| compound | symmetry | method | theoretical band gap [eV] |
|---|---|---|---|
| Ba2CuLiP2 | P-6m2 | PBE0-1/3 | 2.2 |